Simulation summary

Q: What does DFT-LDA give for Br2Cl3F3 (space group Cm)?
A: The hole mass (harmonic mean over directions) is 3.023 m_e.

Q: What does HSE06@PBE give for Zn2HfSnO6 (space group No. 146) (+3% shear deformation between [0001] and [11-20]) (remark: doubtful: the step to a band edge, which was taken from another method's bands, may not hold here)?
A: The computed band gap is 4.26 eV.

Q: What does DFT-LDA give for PbSnO2 (space group No. 99) (+3.6% equibiaxial strain in (001)) (remark: without LO-TO splitting)?
A: The highest zone-center phonon frequency is 395 cm⁻¹.

Task: estimate the GFN1-xTB (tight binding) result for In2Al3NP4 (space group No. 8) (+2% equibiaxial strain in (010)).
Answer: volume 21.8 Å³ per atom

Task: estimate the DFT (PBE) result for Sn3C3Si2 (space group No. 156).
Answer: density 5.313 g/cm³, mean distance to the nearest neighbour 2.116 Å, lattice constant a 3.361 Å, lattice constant c 14.33 Å and mean distance from the C site to its 4 nearest neighbours 2.071 Å

Q: What does DFT (PBE) give for MnZnSb2O7 (space group C2) (-1.6% uniaxial strain along [010])?
A: The largest spin moment on one atom is 4.417 μB, the energy relative to the unstrained cell is 0.516 meV/atom and the uniaxial stress, positive in tension is -0.540 GPa.

Q: What does PET-MAD-S 1.6 (machine-learned potential) give for Pb6C5Ge (space group No. 146)?
A: The formation energy is 1.30 eV per atom.

Task: estimate the DFT (r2SCAN) result for La2FeAlO6 (space group No. 123) (remark: doubtful: it includes the strain energy of another functional's geometry).
Answer: formation energy -3.11 eV per atom